Q: What does r2SCAN give for mercury aluminum fluoride (HgAlF$_5$) (Immm, #71)?
A: The conduction-band effective mass is 0.62 mₑ.

Task: estimate the r2SCAN result for γ-MgH$_2$.
Answer: conduction-band effective mass 0.53 mₑ

Q: What does r2SCAN give for CaNa$_3$B$_5$O$_{10}$ (P-1, #2)?
A: The conduction-band effective mass is 0.57 mₑ.

Task: estimate the r2SCAN result for barium silver bismuth oxide (Ba$_2$AgBiO$_6$) (C2/m, #12).
Answer: conduction-band effective mass 1.30 mₑ

Task: estimate the r2SCAN result for lithium yttrium silver sulfide (LiY$_2$AgS$_4$) (P2/m, #10).
Answer: conduction-band effective mass 0.73 mₑ

Q: What does r2SCAN+rVV10 give for C24H8O6 (P21/c)?
A: The conduction-band effective mass is 1.80 mₑ.

Task: estimate the r2SCAN+rVV10 result for barium uranium telluride (BaUTe$_6$) (P2$_1$/c, #14).
Answer: conduction-band effective mass 2.40 mₑ

Q: What does r2SCAN+U give for thallium indium uranium iodide (TlIn2UI6) (R3, #146)?
A: The conduction-band effective mass is 1.40 mₑ.

Task: estimate the r2SCAN result for sodium yttrium zirconium sulfide (Na$_3$Y$_3$ZrS$_8$) (R-3m, #166).
Answer: conduction-band effective mass 0.81 mₑ

Task: estimate the r2SCAN+rVV10 result for Ba9As4S15 (R3m).
Answer: conduction-band effective mass 1.40 mₑ

Task: estimate the r2SCAN result for KLaSiO4 (Pnma).
Answer: conduction-band effective mass 9.70 mₑ

Task: estimate the r2SCAN+rVV10 result for Zn$_2$TeSe (R3m, #160).
Answer: conduction-band effective mass 0.14 mₑ

Task: estimate the r2SCAN+U+rVV10 result for Mg2VI6 (P-31m).
Answer: conduction-band effective mass 4.20 mₑ

Task: estimate the r2SCAN result for double perovskite WMgBa$_2$O$_6$ (Fm-3m, #225).
Answer: conduction-band effective mass 1.20 mₑ

Task: estimate the r2SCAN+rVV10 result for Nb$_2$K$_3$AsSe$_{11}$ (Cc, #9).
Answer: conduction-band effective mass 1.50 mₑ

Task: estimate the r2SCAN+U result for CrLiSi$_2$O$_6$ (C2/c, #15).
Answer: conduction-band effective mass 5.80 mₑ

Q: What does r2SCAN give for AgCuP2S6 (C2/c)?
A: The conduction-band effective mass is 1.60 mₑ.

Q: What does r2SCAN+U give for MnNa$_2$P$_2$O$_7$ (P-1, #2)?
A: The conduction-band effective mass is 0.50 mₑ.

Q: What does r2SCAN give for NaAl(CO$_3$)(OH)$_2$ (Imma, #74)?
A: The conduction-band effective mass is 0.57 mₑ.

Q: What does r2SCAN+rVV10 give for NpTl$_2$I$_2$Cl$_4$ (C2/m, #12)?
A: The conduction-band effective mass is 9.60 mₑ.

Q: What does r2SCAN+U give for lanthanum iron gallium oxide (La$_4$FeGa$_3$O$_{12}$) (P-1, #2)?
A: The conduction-band effective mass is 30.00 mₑ.

Q: What does r2SCAN give for Cs$_3$P$_6$N$_{11}$ (P4$_1$32, #213)?
A: The conduction-band effective mass is 1.10 mₑ.

Q: What does r2SCAN give for Sr$_2$Te$_3$O$_8$ (C2/c, #15)?
A: The conduction-band effective mass is 1.60 mₑ.

Task: estimate the r2SCAN+rVV10 result for ThK$_2$I$_4$Br$_2$ (C2/m, #12).
Answer: conduction-band effective mass 12.00 mₑ

Q: What does r2SCAN give for BiSeO$_3$Cl (P2$_1$2$_1$2$_1$, #19)?
A: The conduction-band effective mass is 1.20 mₑ.

Task: estimate the r2SCAN+rVV10 result for C$_{14}$H$_{10}$N$_4$ (P2$_1$/c, #14).
Answer: conduction-band effective mass 1.80 mₑ

Q: What does r2SCAN give for PuSbO$_5$ (C2/c, #15)?
A: The conduction-band effective mass is 5.10 mₑ.

Q: What does r2SCAN give for sodium bismuth indium sulfide (Na$_4$BiIn$_3$S$_8$) (R-3m, #166)?
A: The conduction-band effective mass is 0.46 mₑ.

Task: estimate the r2SCAN+rVV10 result for C$_{15}$H$_{18}$NOP (P2$_1$, #4).
Answer: conduction-band effective mass 7.30 mₑ

Q: What does r2SCAN give for strontium protactinium nitride (SrPa$_2$N$_4$) (Cmcm, #63)?
A: The conduction-band effective mass is 1.30 mₑ.

Task: estimate the r2SCAN+rVV10 result for Au$_2$BaGeSe$_3$S (P1, #1).
Answer: conduction-band effective mass 0.47 mₑ

Task: estimate the r2SCAN result for RbNaTeF6 (P312).
Answer: conduction-band effective mass 1.60 mₑ